Computed values

With r2SCAN+rVV10, we obtain for K2LiTaSe4 (#70) an average Bader volume of K of 23.3 Å^3, an average Bader volume of Li of 3.7 Å^3, an average Bader volume of Ta of 16.1 Å^3 and an average Bader volume of Se of 43.0 Å^3.